Calculated properties

We ran r2SCAN on Sc2CS (space group R-3m, No. 166) and found that its electronic density of states near the Fermi level (within about 0.4 eV) is 0.051 states/eV per atom.

When Mg5Pt6In (space group Immm) is calculated with optPBE-vdW, the electronic density of states near the Fermi level (within about 0.4 eV) is 0.246 states/eV per atom.

When ZnNi2Se4 (space group I4_1/amd, No. 141) is calculated with r2SCAN, the electronic density of states near the Fermi level (within about 0.4 eV) is 0.617 states/eV per atom.

When a neutral vacancy on the Sc sublattice in Sc2ZrCoCu2Al3 (space group Amm2, No. 38) (36-atom supercell) is calculated with HSE06, the electronic density of states near the Fermi level (within about 0.4 eV) is 0.606 states/eV per atom.